Computed values

- MnSn₄(112) slab in I4/mmm, #139: r2SCAN+rVV10 surface energy 0.73 J/m²
- CaAl₂O₄ in P2₁/c, #14: DFT (PBEsol) formation enthalpy -3.08 eV atom⁻¹; vs measured: formation enthalpy -2327 kJ/mol (298 K)
- Ga₂GeO₅ in P1̄, #2, temperature: 300: r2SCAN meta-GGA κ_L along c at 300 K (r2SCAN-BTE) 10.58 W/(m K)
- M'-LuTaO₄: Boltzmann equation in r2SCAN relative coherence contribution to the lattice thermal conductivity at 300 K (BTE, r2SCAN) 7.00 %, ratio of largest to smallest principal lattice thermal conductivity at 300 K from the phonon Boltzmann equation at the r²SCAN level 2.06, lattice thermal conductivity along the least conductive direction at 300 K (r2SCAN) 2.98 W/(m K), mean phonon Γ/ω at 300 K (r2SCAN BTE) 2.30 %, average lattice thermal conductivity at 300 K from the Boltzmann transport equation with r2SCAN 4.82 W/(m K)
- BaZnO₂ in P3₁21, #152: PBEsol, with the gap widened to HSE06's electronic part of the relative permittivity after widening the bandgap to that of HSE06 3.7, ε_static (E_g widened to the HSE06 value) 15.0
- stannite Cu₂ZnSiTe₄: DD-RSH-CAM with spin-orbit coupling offset of the lowest direct gap above the band gap calculated with DD-RSH-CAM 0.11 eV
- Ag2Cu2TiS4 in I-42m: full matrix elements in PBEsol, on HSE06's bands mobility of electrons from a full-matrix-element calculation 49 cm²/Vs
- Fe2BiO in I41/amd, (110) surface: r2SCAN meta-GGA (remark: perhaps lowered by a distortion) surface energy 0.53 J/m²
- NaGeN in P6₃mc, #186: DD-r2SCANH with spin-orbit coupling DD-r²SCANH E_g(min. direct) − E_g(fundamental) 0.42 eV
- Ca₃WO₆ in P2₁/c, #14: r2SCAN meta-GGA shear modulus 70 GPa, tensile modulus 178 GPa
- bismuthinite (Bi2S3) in Pnma: HSE06, with r2SCAN's spin-orbit correction theoretical photodiode band gap 1.49 eV
- Ag₄SbSe₅(101) slab in I4/m, #87: r2SCAN meta-GGA surface energy 0.39 J/m²
- cubic Sr2Si in Fm-3m: r2SCAN meta-GGA bulk modulus B_0 31 GPa
- SrLaNiRuO₆ in Pc, #7: Boltzmann equation in r2SCAN (remark: without scattering by spins) ratio of largest to smallest principal lattice thermal conductivity at 300 K from the phonon Boltzmann equation at the r²SCAN level 1.16, smallest principal value of the lattice thermal conductivity tensor at 300 K from the Boltzmann transport equation with r²SCAN 3.61 W/(m K), κ_l,avg at T = 300 K (r²SCAN) 3.96 W/(m K)
- diamond-cubic Ge in Fd3̄m, #227: r2SCAN meta-GGA bulk modulus B_0 71 GPa; vs measured: bulk modulus 75 GPa (diamond, 300 K)
- AgMgGaTe₃ in I4̄2d, #122: r2SCAN meta-GGA total magnetic moment per atom 0.00 Bohr magnetons per atom
- AgMn₄Se₈ in F4̄3m, #216: r2SCAN meta-GGA maximum local magnetic moment 3.56 μ_B, net magnetization 0.52 T, abs((N_↑ − N_↓)/(N_↑ + N_↓)) at E_F 100 %, energy gain of the FM state over the most stable alternative spin configuration 38 meV per magnetic atom
- NaAuIn₂ in Cmcm, #63: r2SCAN meta-GGA crystal density 8.08 g/cm^3, energy relative to competing phases -45 meV atom⁻¹, cohesive energy 2.70 eV atom⁻¹, total DOS at the Fermi energy 0.32 per eV per atom
- Ti3VS6 in R-3: r2SCAN meta-GGA average volume per atom 17.8 Å3/atom
- AgCuZnSiTe₄ in I4̄, #82: r2SCAN meta-GGA formation enthalpy -0.24 eV atom⁻¹
- CuZn₂AlSe₄ in I4̄2m, #121: Boltzmann equation in r2SCAN relative coherence contribution to the lattice thermal conductivity at 300 K (BTE, r2SCAN) 1.52 %, ratio of largest to smallest principal lattice thermal conductivity at 300 K from the phonon Boltzmann equation at the r²SCAN level 1.05, smallest principal value of the lattice thermal conductivity tensor at 300 K from the Boltzmann transport equation with r²SCAN 8.21 W/(m K), mean phonon Γ/ω at 300 K (r2SCAN BTE) 1.38 %, κ_l,avg at T = 300 K (r²SCAN) 8.34 W/(m K)
- SnPN₃ in P2₁, #4: Boltzmann equation in the hybrid HSE06 fractional contribution of the wave-like channel to κ_ph at T = 300 K (BTE, HSE06 force constants) 0.71 %, ratio of largest to smallest principal lattice thermal conductivity at 300 K from the phonon Boltzmann equation at the HSE06 level 1.44, lowest principal lattice thermal conductivity (LTC) at 300 K from an HSE06 phonon BTE calculation 10.89 W/(m K), phonon ⟨Γ/ω⟩ at 300 K (HSE06, BTE) 1.07 %, Tr(κ_ph)/3 at 300 K at the HSE06 level 13.5 W/(m K)
- BeGeAsP in Cc, #9: Boltzmann equation in r2SCAN relative coherence contribution to the lattice thermal conductivity at 300 K (BTE, r2SCAN) 0.10 %, ratio of largest to smallest principal lattice thermal conductivity at 300 K from the phonon Boltzmann equation at the r²SCAN level 1.10, smallest principal value of the lattice thermal conductivity tensor at 300 K from the Boltzmann transport equation with r²SCAN 45.93 W/(m K), mean phonon Γ/ω at 300 K (r2SCAN BTE) 0.29 %, average lattice thermal conductivity at 300 K from the Boltzmann transport equation with r2SCAN 47.84 W/(m K), isotropically averaged lattice contribution to the thermal conductivity for a crystallite size of 20 nm at 300 K (DFT, r2SCAN) 5.52 W/(m K)
- GaAlAsP in R3m, #160, temperature: 300: Boltzmann equation in the hybrid HSE06 mean phonon thermal conductivity at 300 K from Boltzmann transport with the HSE06 hybrid functional 48.19 W/(m K), HSE06 lattice thermal conductivity along the least conductive direction at 300 K 39.99 W/(m K), maximum-to-minimum directional phonon thermal conductivity ratio at 300 K from HSE06 1.31, average frequency-normalised phonon broadening at 300 K at the HSE06 level 0.4 %, fractional contribution of the wave-like channel to κ_ph at T = 300 K (BTE, HSE06 force constants) 0.19 %
- K₂CdSiO₄ in Pca2₁, #29: r2SCAN meta-GGA theoretical min. direct gap 3.41 eV
- InGeTe₃ in P3̄1m, #162: strained cells' levels (r2SCAN, without spin-orbit coupling) deformation potential constant E_1 for electrons 2.4 eV
- Ag₇Te₃Se in Cm, #8: r2SCAN+rVV10 crystal density 7.63 g/cm^3, energy relative to competing phases 45 meV atom⁻¹, cohesive energy 2.99 eV atom⁻¹, total DOS at the Fermi energy 0.39 per eV per atom
- Ba₂CoTeO₆ in C2/m, #12: HSE06 hybrid DFT theoretical bandgap energy 3.54 eV
- Te₂O₅ in P2₁, #4: HSE06 hybrid DFT BTE-calculated a-axis lattice thermal conductivity κ_L at T = 300 K at the HSE06 level 6.85 W/(m K), κ_lat along the b axis at 300 K from the phonon Boltzmann equation in HSE06 8.66 W/(m K), HSE06 lattice thermal conductivity κ_lat in the c direction at 300 K from the phonon Boltzmann equation 3.11 W/(m K), phonon mean free path at 50% cumulative lattice thermal conductivity at 300 K (BTE, HSE06) 38.2 nm, orientation-averaged phonon thermal conductivity at 300 K excluding phonon-isotope scattering (BTE with the HSE06 hybrid functional) 6.15 W/(m K), four-phonon scattering rate normalized to the total rate for heat-carrying phonons at 300 K (BTE at the HSE06 level) 10.6 %
- InSe₃ in P1, #1: an independent-particle absorption spectrum (r2SCAN, shifted to r2SCAN+rVV10's gap) theoretical energy of the absorption threshold above the fundamental gap 0.26 eV
- CuCrO₂ in R3̄m, #166: harmonic phonons in HSE06 (as a correction to r2SCAN's, with PBEsol+U's Born charges) HSE06 maximum phonon frequency ω_max 757 cm-1, per-axis RMS thermal displacement of O atoms at 0 K from HSE06 0.0491 Å, HSE06 mean force constant of O 269 N/m, per-axis RMS thermal displacement of O atoms at 298 K from HSE06 0.068 Å, O-projected mean phonon frequency ⟨ω⟩ from HSE06 516 cm-1
- Ge₂TeS(001) slab in P2₁/m, #11: r2SCAN+rVV10 surface energy 0.21 J/m²